Calculated properties

| Compound | Case | Method | Mean net Bader charge of Mg [e] | Mean net Bader charge of Zr [e] | Mean net Bader charge of O [e] |
|---|---|---|---|---|---|
| polar Pca2₁ phase of ZrO2 with 3.12 cat.% Mg and compensating vacancies on 1.56% of O sites | (001) film at -2% biaxial strain, one quasi-random Zr31MgO63 cell | r2SCAN+rVV10 | 1.76 | 2.68 | -1.35 |